Relaxed structures from a DFT study of these cases:
- H2O adsorbed on a full inhibitor layer of butanethiol (bound by BuSH + OH* → C4H9S* + H2O; 3.8 per nm²) on a disordered RuO2 layer on Ru(0001), with 3.8 OH per nm² (a model of ruthenium's native oxide)
- the reaction C4H9S* + H2O → BuSH + OH* at a full inhibitor layer of butanethiol (bound by BuSH + OH* → C4H9S* + H2O; 3.8 per nm²) on a disordered RuO2 layer on Ru(0001), with 3.8 OH per nm² (a model of ruthenium's native oxide)

They can include metastable forms and reference structures, such as a clean host or a free molecule. Learned potentials proposed many of the starting structures, and made any amorphous part.

A slab (C24H56O30Ru91S6, net moment 2.7 μB), relaxed in r2SCAN+rVV10 with the first 25 atoms held:
207
Lattice="13.485 0 0 -6.7425 11.6784 0 0 0 30" pbc="T T F"
Ru 1.348 0.779 6
Ru 4.045 0.779 6
Ru 6.742 0.779 6
Ru 9.439 0.779 6
Ru 12.136 0.779 6
Ru 0 3.114 6
Ru 2.697 3.114 6
Ru 5.394 3.114 6
Ru 8.091 3.114 6
Ru 10.788 3.114 6
Ru -1.349 5.45 6
Ru 1.348 5.45 6
Ru 4.045 5.45 6
Ru 6.742 5.45 6
Ru 9.439 5.45 6
Ru -2.697 7.786 6
Ru 0 7.786 6
Ru 2.697 7.786 6
Ru 5.394 7.786 6
Ru 8.091 7.786 6
Ru -4.046 10.121 6
Ru -1.349 10.121 6
Ru 1.348 10.121 6
Ru 4.045 10.121 6
Ru 6.742 10.121 6
Ru 5.393 1.56 8.03
Ru 1.344 3.903 8.03
Ru 6.744 3.877 8.048
Ru 9.423 3.875 8.025
Ru -2.676 6.226 8.015
Ru -0.016 6.244 8.035
Ru 8.077 6.242 8.031
Ru -4.045 8.548 8.035
Ru -1.343 8.571 8.044
Ru 1.355 8.567 8.033
Ru 6.742 8.564 8.021
Ru -5.372 10.918 8.039
Ru -2.706 10.887 8.037
Ru 0.005 1.542 8.06
Ru 8.093 1.54 8.086
Ru 10.777 1.53 8.086
Ru 2.679 1.567 8.07
Ru -1.359 3.895 8.051
Ru 4.046 3.898 8.057
Ru 2.724 6.237 8.056
Ru 5.397 6.224 8.059
Ru 4.068 8.593 8.077
Ru -0.009 10.9 8.069
Ru 2.713 10.89 8.101
Ru 5.388 10.914 8.063
Ru 9.427 5.427 10.004
Ru 1.34 5.521 10.043
Ru 6.827 10.236 10.048
Ru 6.673 0.76 10.139
Ru 4.047 0.863 10.115
Ru 8.122 3.044 10.133
Ru 5.373 3.089 10.106
Ru 10.742 3.092 10.066
Ru -0.025 3.177 10.063
Ru 2.606 3.156 10.149
Ru 6.764 5.394 10.09
Ru -2.694 7.728 10.074
Ru -0.014 7.793 10.112
Ru 2.766 7.792 10.116
Ru 8.158 7.778 10.123
Ru 1.242 10.023 10.141
Ru -3.994 10.053 10.104
Ru 1.315 0.831 10.175
Ru 12.177 0.84 10.185
Ru 9.411 0.858 10.249
Ru -1.298 5.448 10.182
Ru 4.087 5.464 10.161
Ru 5.409 7.705 10.161
Ru -1.32 10.121 10.16
Ru 4.244 10.071 10.287
O 2.58 10.739 11.399
O -0.682 4.211 11.73
O -2.746 9.828 11.843
O 8.823 2.16 11.914
O 9.439 5.061 11.892
O 4.024 1.316 11.993
O 6.738 5.1 12.048
O 1.221 5.951 12.043
O 6.548 0.548 12.092
O 12.057 1.193 12.139
O 2.209 3.402 12.1
O 5.576 7.504 12.095
O 8.416 7.634 12.148
O 2.962 7.93 12.084
O 1.33 0.998 12.22
Ru 6.812 8.964 12.214
O 5.075 10.01 12.219
Ru 4.093 3.274 12.334
Ru -3.9 11.498 12.348
O 4.112 5.294 12.37
Ru 6.522 11.404 12.411
Ru -0.261 7.364 12.622
Ru -3.018 7.948 12.612
Ru 1.66 9.313 12.639
Ru -2.22 5.403 12.675
Ru -0.853 10.407 12.8
Ru 7.065 2.249 12.913
O -5.385 10.238 12.899
Ru 8.16 5.828 13.139
Ru 0.822 4.407 13.181
O 10.867 3.623 13.333
Ru 2.662 6.408 13.365
Ru 5.711 6.147 13.46
O -1.421 8.584 13.528
O 5.367 2.813 13.569
O -0.604 5.739 13.75
O -3.446 6.431 13.79
O 1.23 7.781 13.813
O 0.686 10.382 13.812
O 8.013 3.951 13.922
Ru 11.827 2.027 14.036
Ru 9.413 2.485 14.037
O -0.022 2.97 14.018
O 10.332 0.812 14.118
S -2.507 11.361 14.259
O 7.254 6.871 14.432
H -3.703 9.304 14.719
S 13.149 0.192 14.757
H 5.35 3.97 14.761
H 6.805 4.402 14.808
S 4.283 7.415 14.799
H 4.507 10.439 14.79
S 7.591 1.288 14.942
S 2.35 4.641 14.882
O 5.882 4.747 15.044
C -3.143 10.025 15.328
H -2.038 4.925 15.398
C 5.317 10.624 15.495
H 5.923 9.715 15.553
H -2.271 9.511 15.736
H -0.029 6.508 15.78
H 4.958 2.074 15.917
H 8.953 5.073 15.916
H -4.834 11.197 15.901
S 10.682 2.729 16.011
H 1.542 7.16 16.122
H 2.844 11.631 16.18
H 7.234 3.288 16.28
C -2.5 4.506 16.289
C 7.051 2.224 16.412
C 1.413 5.042 16.408
C -4.049 10.619 16.394
H 0.658 4.25 16.467
H 4.09 5.708 16.505
C 0.808 6.432 16.476
C 4.506 6.713 16.48
H -3.551 6.328 16.616
H 5.589 6.611 16.564
C 9.719 5.255 16.675
H 8.303 8.803 16.667
H 2.937 9.965 16.665
C 5.606 1.927 16.785
C 3.262 10.972 16.945
C 4.784 11.059 16.868
H 5.514 0.866 17.049
H -3.477 11.324 17.007
H 11.829 0.41 17.083
H -1.763 4.531 17.1
H 7.738 1.873 17.19
H 2.124 4.882 17.225
H -0.719 8.56 17.185
C -4.683 9.555 17.292
H 3.017 2.513 17.476
H 2.918 7.808 17.47
H 5.171 3.849 17.627
H 7.087 5.19 17.596
C 3.975 7.572 17.611
H 4.508 8.525 17.627
H -2.948 8.294 17.674
H 5.242 10.449 17.655
H 0.899 8.912 17.765
C 5.116 2.8 17.935
C 0.359 6.817 17.882
H -5.468 10.036 17.886
C 0.014 8.299 17.952
C 9.182 4.91 18.058
H 9.095 3.822 18.158
H -0.506 6.214 18.181
H 7.877 6.638 18.198
C -3.682 8.884 18.225
C 3.688 2.455 18.338
C 7.826 5.553 18.314
H 1.631 11.304 18.341
C 2.723 11.341 18.318
H 9.774 0.675 18.596
H 1.153 6.588 18.604
H 3.625 1.437 18.732
H 5.786 2.697 18.797
H 9.904 5.23 18.818
H -3.132 9.631 18.804
H 3.6 5.924 18.945
H -4.174 8.214 18.932
H -0.396 8.581 18.924
C 4.159 6.868 18.953
H 3.311 3.131 19.108
H 5.212 6.595 19.079
H 3.092 10.66 19.089
H 7.455 5.334 19.318
H 2.655 8.022 20.008
C 3.702 7.73 20.122
H 4.293 8.648 20.181
H 3.804 7.206 21.073

A slab (C24H56O30Ru91S6, net moment 2.7 μB), relaxed in r2SCAN+rVV10 with the first 25 atoms held:
207
Lattice="13.485 0 0 -6.7425 11.6784 0 0 0 30" pbc="T T F"
Ru 1.348 0.779 6
Ru 4.045 0.779 6
Ru 6.742 0.779 6
Ru 9.439 0.779 6
Ru 12.136 0.779 6
Ru 0 3.114 6
Ru 2.697 3.114 6
Ru 5.394 3.114 6
Ru 8.091 3.114 6
Ru 10.788 3.114 6
Ru -1.349 5.45 6
Ru 1.348 5.45 6
Ru 4.045 5.45 6
Ru 6.742 5.45 6
Ru 9.439 5.45 6
Ru -2.697 7.786 6
Ru 0 7.786 6
Ru 2.697 7.786 6
Ru 5.394 7.786 6
Ru 8.091 7.786 6
Ru -4.046 10.121 6
Ru -1.349 10.121 6
Ru 1.348 10.121 6
Ru 4.045 10.121 6
Ru 6.742 10.121 6
Ru 5.393 1.56 8.03
Ru 1.344 3.903 8.03
Ru 6.744 3.877 8.048
Ru 9.423 3.875 8.025
Ru -2.676 6.226 8.015
Ru -0.016 6.244 8.035
Ru 8.077 6.242 8.031
Ru -4.045 8.548 8.035
Ru -1.343 8.571 8.044
Ru 1.355 8.567 8.033
Ru 6.742 8.564 8.021
Ru -5.372 10.918 8.039
Ru -2.706 10.887 8.037
Ru 0.005 1.542 8.06
Ru 8.093 1.54 8.085
Ru 10.777 1.53 8.086
Ru 2.679 1.567 8.069
Ru -1.359 3.895 8.051
Ru 4.046 3.899 8.057
Ru 2.724 6.237 8.056
Ru 5.397 6.225 8.059
Ru 4.068 8.593 8.078
Ru -0.009 10.899 8.069
Ru 2.713 10.889 8.101
Ru 5.388 10.914 8.063
Ru 9.427 5.427 10.004
Ru 1.34 5.521 10.043
Ru 6.827 10.235 10.049
Ru 6.673 0.76 10.138
Ru 4.047 0.863 10.114
Ru 8.122 3.044 10.132
Ru 5.373 3.089 10.106
Ru 10.742 3.092 10.066
Ru -0.025 3.177 10.063
Ru 2.606 3.156 10.148
Ru 6.764 5.394 10.09
Ru -2.694 7.729 10.074
Ru -0.014 7.793 10.113
Ru 2.766 7.792 10.117
Ru 8.158 7.778 10.123
Ru 1.242 10.023 10.141
Ru -3.994 10.053 10.105
Ru 1.315 0.83 10.176
Ru 12.177 0.84 10.185
Ru 9.411 0.858 10.249
Ru -1.298 5.448 10.181
Ru 4.087 5.465 10.161
Ru 5.409 7.706 10.161
Ru -1.32 10.121 10.16
Ru 4.244 10.072 10.287
O 2.58 10.738 11.4
O -0.682 4.212 11.73
O -2.746 9.829 11.845
O 8.822 2.16 11.912
O 9.439 5.063 11.891
O 4.024 1.316 11.992
O 6.738 5.1 12.048
O 1.22 5.953 12.043
O 6.549 0.548 12.09
O 12.061 1.196 12.139
O 2.208 3.402 12.098
O 5.576 7.504 12.097
O 8.417 7.635 12.148
O 2.962 7.929 12.086
O 1.331 0.999 12.221
Ru 6.813 8.964 12.215
O 5.075 10.011 12.219
Ru 4.093 3.274 12.333
Ru -3.9 11.498 12.348
O 4.113 5.294 12.369
Ru 6.523 11.404 12.412
Ru -0.262 7.365 12.625
Ru -3.017 7.949 12.612
Ru 1.66 9.311 12.641
Ru -2.219 5.404 12.675
Ru -0.852 10.406 12.801
Ru 7.063 2.251 12.909
O -5.384 10.238 12.901
Ru 8.161 5.828 13.139
Ru 0.823 4.408 13.179
O 10.865 3.621 13.323
Ru 2.662 6.406 13.365
Ru 5.712 6.146 13.461
O -1.424 8.585 13.533
O 5.367 2.816 13.568
O -0.604 5.74 13.751
O -3.446 6.431 13.791
O 1.229 7.779 13.816
O 0.687 10.381 13.813
O 8.013 3.951 13.92
Ru 11.825 2.028 14.034
Ru 9.412 2.485 14.032
O -0.029 2.978 14.026
O 10.331 0.811 14.109
S -2.499 11.373 14.256
O 7.255 6.872 14.432
S 13.142 0.188 14.759
H 5.348 3.973 14.77
H 6.806 4.398 14.807
S 4.282 7.412 14.8
H -3.697 9.327 14.752
H 4.495 10.441 14.781
S 7.589 1.288 14.933
S 2.362 4.627 14.872
O 5.885 4.747 15.047
C -3.133 10.055 15.347
H -2.04 4.922 15.39
C 5.301 10.624 15.491
H 5.903 9.713 15.554
H -0.021 6.466 15.792
H -2.26 9.546 15.761
H 4.968 2.086 15.931
H 8.949 5.07 15.913
H -4.803 11.265 15.904
S 10.676 2.73 16.009
H 1.547 7.127 16.131
H 2.82 11.616 16.158
H 7.243 3.282 16.287
C -2.502 4.507 16.283
C 7.062 2.216 16.41
C 1.431 5.006 16.406
C -4.034 10.673 16.406
H 0.679 4.211 16.458
H 4.092 5.706 16.509
C 0.82 6.393 16.485
C 4.506 6.713 16.482
H -3.551 6.332 16.595
H 5.59 6.612 16.565
C 9.719 5.26 16.667
H 8.268 8.891 16.674
H 2.919 9.954 16.655
C 5.619 1.914 16.792
C 3.237 10.965 16.93
C 4.758 11.062 16.861
H 5.53 0.847 17.028
H -3.451 11.368 17.021
H 11.795 0.415 17.072
H -1.765 4.533 17.093
H 7.761 1.856 17.172
H 2.146 4.841 17.219
H -0.77 8.472 17.209
C -4.7 9.628 17.302
H 2.917 7.802 17.474
H 7.084 5.184 17.616
C 3.976 7.573 17.611
H 4.502 8.53 17.62
H 5.185 3.812 17.701
H -3.01 8.309 17.69
H 5.217 10.458 17.652
H 0.848 8.878 17.756
C 0.374 6.768 17.894
H -5.473 10.131 17.892
C 5.136 2.752 17.975
C -0.015 8.24 17.963
H 4.078 2.527 18.144
C 9.188 4.931 18.056
H 7.878 6.657 18.149
H 9.104 3.844 18.171
H -0.471 6.141 18.203
C -3.723 8.927 18.239
C 7.833 5.577 18.309
H 1.594 11.298 18.312
C 2.686 11.34 18.297
H 9.73 0.677 18.572
H 1.18 6.564 18.608
H 9.912 5.263 18.809
H -3.148 9.657 18.815
H -4.239 8.277 18.948
H -0.415 8.514 18.941
H 3.622 5.929 18.956
C 4.17 6.879 18.957
H 5.227 6.617 19.08
H 3.053 10.664 19.075
H 6.968 2.8 19.153
C 5.919 2.514 19.26
H 7.479 5.396 19.326
H 5.891 1.458 19.543
H 2.658 8.022 20.011
H 5.507 3.093 20.088
C 3.709 7.744 20.122
H 4.289 8.669 20.171
H 3.822 7.228 21.076

A slab (C24H54O29Ru91S6, net moment 3.1 μB), relaxed in r2SCAN+rVV10 with the first 25 atoms held:
204
Lattice="13.485 0 0 -6.7425 11.6784 0 0 0 30" pbc="T T F"
Ru 1.348 0.779 6
Ru 4.045 0.779 6
Ru 6.742 0.779 6
Ru 9.439 0.779 6
Ru 12.136 0.779 6
Ru 0 3.114 6
Ru 2.697 3.114 6
Ru 5.394 3.114 6
Ru 8.091 3.114 6
Ru 10.788 3.114 6
Ru -1.349 5.45 6
Ru 1.348 5.45 6
Ru 4.045 5.45 6
Ru 6.742 5.45 6
Ru 9.439 5.45 6
Ru -2.697 7.786 6
Ru 0 7.786 6
Ru 2.697 7.786 6
Ru 5.394 7.786 6
Ru 8.091 7.786 6
Ru -4.046 10.121 6
Ru -1.349 10.121 6
Ru 1.348 10.121 6
Ru 4.045 10.121 6
Ru 6.742 10.121 6
Ru 5.389 1.559 8.034
Ru 1.344 3.902 8.03
Ru 6.74 3.871 8.038
Ru 9.422 3.872 8.023
Ru -2.673 6.23 8.01
Ru -0.015 6.245 8.033
Ru 5.392 6.23 8.048
Ru 8.083 6.251 8.023
Ru -4.047 8.55 8.041
Ru -1.343 8.571 8.046
Ru 1.354 8.568 8.037
Ru 6.745 8.561 8.023
Ru -5.371 10.92 8.04
Ru -2.707 10.891 8.041
Ru 0.006 1.54 8.062
Ru 8.092 1.537 8.083
Ru 10.777 1.529 8.089
Ru 2.682 1.564 8.075
Ru -1.361 3.894 8.052
Ru 4.043 3.899 8.059
Ru 2.723 6.239 8.054
Ru 4.069 8.593 8.084
Ru -0.011 10.9 8.073
Ru 2.712 10.887 8.099
Ru 5.388 10.912 8.064
Ru 6.77 5.402 10.049
Ru 9.434 5.434 9.986
Ru 1.339 5.522 10.041
Ru 6.829 10.211 10.042
Ru 6.667 0.762 10.143
Ru 4.046 0.871 10.145
Ru 8.115 3.04 10.128
Ru 5.375 3.093 10.109
Ru 10.74 3.09 10.071
Ru -0.025 3.174 10.065
Ru 2.603 3.162 10.143
Ru 4.086 5.474 10.148
Ru -2.695 7.729 10.077
Ru -0.017 7.793 10.116
Ru 2.762 7.792 10.119
Ru 8.157 7.781 10.142
Ru 1.242 10.024 10.146
Ru -3.984 10.051 10.112
Ru 1.315 0.829 10.181
Ru 12.172 0.838 10.182
Ru 9.407 0.854 10.249
Ru -1.299 5.45 10.174
Ru 5.411 7.709 10.165
Ru -1.318 10.119 10.162
Ru 4.244 10.072 10.287
O 2.579 10.728 11.409
O -0.668 4.225 11.722
O -2.78 9.817 11.847
O 8.796 2.133 11.885
O 9.465 5.109 11.866
O 4.036 1.364 12.037
O 6.792 5.113 11.983
O 1.201 5.961 12.041
O 6.505 0.596 12.102
O 12.07 1.172 12.137
O 2.229 3.409 12.098
O 5.542 7.51 12.135
O 2.946 7.928 12.095
O 1.343 0.996 12.226
O 8.407 7.615 12.201
Ru 6.823 8.956 12.228
O 5.091 10.01 12.207
O 4.121 5.325 12.338
Ru 4.121 3.303 12.351
Ru 6.545 11.395 12.41
Ru -3.869 11.517 12.364
Ru -0.278 7.375 12.641
Ru -3.019 7.939 12.632
Ru -2.202 5.401 12.671
Ru 1.648 9.307 12.655
Ru -0.858 10.446 12.814
Ru 7.027 2.336 12.895
O -5.36 10.243 12.891
O 10.863 3.553 13.178
Ru 0.823 4.407 13.176
Ru 8.185 5.784 13.154
Ru 5.756 6.079 13.373
Ru 2.641 6.39 13.362
O -1.433 8.606 13.544
O 5.451 3.152 13.606
O 8.064 3.932 13.811
O -0.603 5.732 13.756
O -3.433 6.403 13.81
O 1.218 7.775 13.835
O 0.679 10.413 13.812
Ru 11.815 2.01 14.007
Ru 9.401 2.491 13.985
O -0.039 2.963 14.008
O 10.283 0.811 14.097
S -2.476 11.409 14.267
H 4.444 10.358 14.477
O 7.199 6.574 14.568
S 13.052 0.119 14.766
S 4.335 7.275 14.787
H -3.707 9.394 14.805
S 7.504 1.428 14.95
S 2.373 4.601 14.855
H -2.138 4.972 15.301
C 5.132 10.524 15.306
H 5.732 9.619 15.423
C -3.16 10.143 15.39
H 2.47 10.972 15.631
H 6.839 3.573 15.807
H -0.113 6.22 15.81
H -4.747 11.519 15.774
H -2.316 9.649 15.875
H 4.792 2.173 15.95
S 10.667 2.762 15.956
H 8.864 4.99 16.021
C 6.881 2.566 16.228
C -2.53 4.54 16.217
H 1.35 7.086 16.164
H 2.821 9.408 16.319
C 1.501 4.954 16.424
H 4.251 5.457 16.379
C 4.622 6.482 16.412
C -4.096 10.861 16.355
C 0.727 6.253 16.505
H 5.712 6.44 16.483
H 8.013 9.212 16.52
C 2.906 10.483 16.504
H 0.846 4.084 16.554
H -3.643 6.327 16.557
C 4.376 10.89 16.585
C 9.693 5.249 16.688
H 11.163 0.291 16.751
C 5.533 2.095 16.751
H 5.595 1.033 17.019
H 7.641 2.547 17.018
H -1.742 4.584 16.976
H -3.507 11.505 17.016
H 2.272 4.9 17.201
C -4.967 9.923 17.187
H -1.55 7.567 17.281
H 2.974 7.433 17.438
H 4.862 10.433 17.455
C 4.047 7.276 17.574
H 4.504 8.27 17.581
H -0.173 8.625 17.565
H 1.063 10.655 17.636
H 2.964 2.488 17.66
H 5.035 3.959 17.694
H -5.757 10.523 17.652
H -3.483 8.469 17.832
C 2.128 10.869 17.752
H 7.177 5.007 17.895
C 0.226 6.527 17.918
C -0.693 7.739 17.938
H 8.973 0.262 17.954
C 5.072 2.898 17.961
C 9.322 4.947 18.134
H 9.34 3.864 18.302
H -0.307 5.649 18.303
H 7.893 6.568 18.276
C -4.194 9.173 18.264
C 3.706 2.446 18.462
C 7.95 5.498 18.49
H 1.076 6.68 18.593
H 2.486 10.332 18.636
H 3.743 1.413 18.818
H 5.812 2.816 18.766
H 10.086 5.371 18.797
C 4.293 6.603 18.921
H -1.069 7.959 18.939
H -4.861 8.608 18.918
H -3.63 9.87 18.89
H 3.769 5.64 18.951
H 5.358 6.373 19.025
H 3.351 3.066 19.287
H 7.709 5.348 19.544
H 2.771 7.709 20.003
C 3.836 7.477 20.081
H 4.378 8.426 20.087
H 4.003 6.989 21.042

A slab (C20H46O30Ru91S5, net moment 3.2 μB), relaxed in r2SCAN+rVV10 with the first 25 atoms held:
192
Lattice="13.485 0 0 -6.7425 11.6784 0 0 0 30" pbc="T T F"
Ru 1.348 0.779 6
Ru 4.045 0.779 6
Ru 6.742 0.779 6
Ru 9.439 0.779 6
Ru 12.136 0.779 6
Ru 0 3.114 6
Ru 2.697 3.114 6
Ru 5.394 3.114 6
Ru 8.091 3.114 6
Ru 10.788 3.114 6
Ru -1.349 5.45 6
Ru 1.348 5.45 6
Ru 4.045 5.45 6
Ru 6.742 5.45 6
Ru 9.439 5.45 6
Ru -2.697 7.786 6
Ru 0 7.786 6
Ru 2.697 7.786 6
Ru 5.394 7.786 6
Ru 8.091 7.786 6
Ru -4.046 10.121 6
Ru -1.349 10.121 6
Ru 1.348 10.121 6
Ru 4.045 10.121 6
Ru 6.742 10.121 6
Ru 5.388 1.559 8.032
Ru 1.345 3.901 8.031
Ru 6.74 3.87 8.037
Ru 9.421 3.874 8.023
Ru -2.674 6.231 8.012
Ru -0.016 6.245 8.036
Ru 5.39 6.23 8.048
Ru 8.083 6.251 8.023
Ru -4.047 8.549 8.041
Ru -1.344 8.57 8.046
Ru 1.353 8.566 8.037
Ru 6.744 8.562 8.023
Ru -5.374 10.92 8.038
Ru -2.706 10.892 8.042
Ru 0.007 1.54 8.064
Ru 8.093 1.537 8.081
Ru 10.779 1.528 8.089
Ru 2.683 1.564 8.081
Ru -1.36 3.894 8.051
Ru 4.043 3.898 8.058
Ru 2.721 6.237 8.054
Ru 4.07 8.593 8.082
Ru -0.009 10.899 8.069
Ru 2.713 10.887 8.099
Ru 5.388 10.913 8.065
Ru 6.769 5.4 10.048
Ru 9.432 5.435 9.989
Ru 1.337 5.523 10.044
Ru 6.826 10.214 10.044
Ru 6.669 0.761 10.135
Ru 8.118 3.038 10.126
Ru 5.372 3.093 10.109
Ru 10.74 3.09 10.067
Ru -0.026 3.176 10.065
Ru 4.085 5.472 10.149
Ru -2.698 7.732 10.08
Ru -0.018 7.792 10.119
Ru 2.76 7.793 10.114
Ru 8.154 7.78 10.142
Ru 1.244 10.025 10.142
Ru -3.999 10.066 10.104
Ru 1.321 0.822 10.189
Ru 12.175 0.838 10.186
Ru 4.049 0.872 10.157
Ru 9.411 0.854 10.245
Ru 2.605 3.162 10.153
Ru -1.302 5.448 10.176
Ru 5.408 7.707 10.163
Ru -1.309 10.116 10.162
Ru 4.244 10.073 10.289
O 2.577 10.732 11.41
O -0.676 4.226 11.725
O -2.759 9.817 11.817
O 8.818 2.136 11.878
O 9.464 5.095 11.868
O 6.788 5.1 11.982
O 1.182 5.979 12.042
O 6.512 0.585 12.09
O 12.082 1.175 12.144
O 4.042 1.352 12.055
O 2.216 3.416 12.104
O 5.538 7.507 12.131
O 2.932 7.94 12.089
O 1.354 0.986 12.227
O 8.395 7.603 12.199
Ru 6.82 8.952 12.229
O 5.094 10.012 12.214
O 4.109 5.325 12.34
Ru -3.862 11.507 12.341
Ru 4.107 3.298 12.356
Ru 6.551 11.394 12.414
Ru -3.036 7.949 12.633
Ru -2.21 5.402 12.677
Ru -0.293 7.397 12.659
Ru 1.642 9.325 12.66
Ru -0.853 10.445 12.788
Ru 7.042 2.322 12.885
O -5.341 10.236 12.872
O 10.872 3.574 13.236
Ru 0.815 4.424 13.179
Ru 8.179 5.77 13.156
Ru 5.751 6.074 13.369
Ru 2.629 6.406 13.36
O 5.465 3.139 13.579
O -1.464 8.633 13.555
O 8.064 3.913 13.817
O -0.612 5.748 13.759
O -3.442 6.409 13.809
O 1.214 7.794 13.841
O 0.659 10.415 13.81
O -2.484 11.245 13.915
Ru 11.831 2.013 14.026
Ru 9.415 2.485 14.01
O -0.028 2.971 14.014
O 10.308 0.807 14.114
H 4.507 10.365 14.513
H -2.766 10.511 14.481
O 7.191 6.559 14.566
S 13.116 0.134 14.774
S 4.333 7.287 14.777
S 7.518 1.386 14.921
S 2.347 4.638 14.87
H -2.177 4.973 15.349
C 5.208 10.531 15.33
H 5.815 9.628 15.434
H 4.762 1.849 15.598
H 2.553 11.024 15.694
H 6.687 3.465 15.8
H -0.16 6.273 15.809
S 10.678 2.739 15.979
H 8.845 4.986 16.032
C 6.74 2.442 16.179
H 1.305 7.137 16.164
C -2.557 4.518 16.261
H 2.884 9.442 16.35
C 1.454 5.004 16.427
H 4.265 5.463 16.355
C 4.617 6.494 16.402
C 5.368 1.865 16.508
C 0.68 6.305 16.504
H 5.707 6.471 16.481
H 0.798 4.134 16.552
C 2.991 10.512 16.553
C 4.47 10.889 16.623
C 9.652 5.191 16.743
H 9.81 6.275 16.703
H 11.281 0.286 16.808
H 5.48 0.821 16.824
H 2.649 2.125 16.932
H 7.408 2.416 17.047
H -1.77 4.569 17.02
H 2.218 4.947 17.209
H 4.578 3.7 17.287
H -1.587 7.684 17.315
H 2.946 7.407 17.428
H 4.955 10.409 17.48
C 4.643 2.651 17.593
C 4.019 7.254 17.574
H 4.467 8.251 17.617
H -0.167 8.691 17.565
H 1.169 10.686 17.719
C 3.246 2.1 17.847
C 2.238 10.889 17.819
H 7.1 5 17.867
C 0.177 6.584 17.916
C -0.708 7.823 17.949
H 9.099 0.277 18.034
C 9.232 4.779 18.148
H 3.291 1.061 18.18
H 9.188 3.686 18.214
H -0.379 5.717 18.295
H 5.23 2.64 18.519
C 7.884 5.368 18.535
H 7.895 6.458 18.456
H 2.718 2.673 18.613
H 1.03 6.709 18.594
H 2.606 10.335 18.688
H 10.001 5.095 18.863
H 3.739 5.57 18.891
C 4.253 6.538 18.901
H 5.319 6.313 19.01
H -1.048 8.054 18.96
H 7.603 5.105 19.557
H 2.716 7.61 19.998
C 3.778 7.368 20.086
H 4.325 8.312 20.142
H 3.924 6.84 21.03
